{"formula": "wurtzite gallium(III) nitride", "case": "substitutional Co on the Ga site, charge -1, spin 3/2, about C3v symmetry, nucleus: Co with 4 N at 2.02 to 2.03 Å, part of the defect and with the most spin", "xc": "r²SCAN on HSE06 geometries", "remark": "not checked against measurements", "⁵⁹Co NQCC [MHz]": -3.86}
{"formula": "diamond cubic silicon", "case": "Co at a substitutional site, charge -2, spin 3/2, about Td symmetry, nucleus: Co with 4 Si at 2.31 Å, part of the defect and with the most spin", "xc": "PBEsol on HSE06 geometries", "remark": "not checked against measurements; sensitive to the k-mesh", "⁵⁹Co NQCC [MHz]": 0.00}